Computed values

compound, system, theory, remark, result
reaction Rh(acac)(CO)2* + O* → Rh(acac)(CO)* + CO2* on Rh(100), acac: acetylacetonate, harmonic transition-state theory on rev-vdW-DF2, this method missed its lab check on barriers, "log10 of the forward rate constant in s⁻¹ (200 °C, per site at unit coverages) -4.7; log10 of the forward rate constant in s⁻¹ (300 °C, per site at unit coverages) -1.5; log10 of the forward rate constant in s⁻¹ (400 °C, per site at unit coverages) 0.8; log10 of the backward rate constant in s⁻¹ (300 °C, per site at unit coverages) 4.6"
the reaction Ru(PhEt)(chd)* + O* → Ru(PhEt)* + cyclo[CH(O)CH2CH2CHCHCH]* on Ru(0001) precovered with 5.0 O per nm², "1.59 nm² cell, PhEt: ethylbenzene, chd: 1,3-cyclohexadiene", harmonic transition-state theory on rev-vdW-DF2, "this method missed its lab check on clean surfaces' barriers; the barrier may be too high, as the path starts above the reactants' lowest state; the path may rise further; only an estimate, as no saddle converged; may be too fast, as any rise to the separated fragments isn't counted", "log10 of the forward rate constant in s⁻¹ (200 °C, per site at unit coverages) -12.7; log10 of the forward rate constant in s⁻¹ (300 °C, per site at unit coverages) -7.8; log10 of the forward rate constant in s⁻¹ (400 °C, per site at unit coverages) -4.3"